DFT results

Formula  Method  Remark  Result
WNi4 on InAlP2(001)  r2SCAN  -  interface energy per unit area 0.25 J/m^2
CoSi/diamond(001) interface  r2SCAN with HSE06 band edges  this method failed its lab check  ΦBn 4.63 eV; ΦBp 0.66 eV
TiW(100) (Fd-3m) [bcc (100)]/TiS3(10-1) (P2_1/m)  r2SCAN+rVV10  this method failed a lab check: work of separation  interface separation energy 4.46 J/m^2
Sr(111) on top of Y-ended aluminium diboride-type YB2(0001)  r2SCAN+rVV10  -  work of interfacial separation per unit area 1.25 J/m^2; effective work of adhesion min(W_sep, 2γ_metal) 0.86 J/m^2; equilibrium contact angle 0 °; interfacial spacing d 3.51 Å
Al3Sc(111) on BaF2(111) (fluorite structure)  r2SCAN+rVV10  this method failed a lab check: a work of adhesion's change between two substrates  work of interfacial separation per unit area 0.57 J/m^2; effective work of adhesion min(W_sep, 2γ_metal) 0.57 J/m^2; equilibrium contact angle 128 °
interface between Al0.7P0.3O1.8 and GaN  r2SCAN with hybrid band edges  a learned potential made the glass  valence band offset (barrier for holes) 2.124 eV
Cd(0001) on top of TaN-ended TaN(11−21) (ε-TaN type)  r2SCAN+rVV10  -  work of interfacial separation per unit area 1.67 J/m^2; effective work of adhesion min(W_sep, 2γ_metal) 0.92 J/m^2; equilibrium contact angle 0 °; interfacial spacing d 2.29 Å
amorphous SiO2/largely crystalline HfO2 with an oxide layer of 50% Ga and 50% Sc, at 3.6×10¹⁴ cations/cm²  r2SCAN with HSE06's opening  a learned potential made the glass; this method failed its lab check  theoretical slab bandgap 5.022 eV